## Cu_Si substitutional defect at the coincidence-site interface of tetragonal-phase MoSi$_{2}$(110) and N-terminated TiN(111), one solute atom per 0.71 nm², matched at 4:9 surface cells, rotated by 0.1°, TiN strained by 0.9% and 0.6%
r2SCAN results
remark: not checked against measurements; an idealized interface, with no sites tried inside the TiN; the solute relaxes over 1 Å off that site
minimum segregation energy over all sites, relative to a substitutional site in bulk MoSi$_{2}$ (negative if bound): -0.40 eV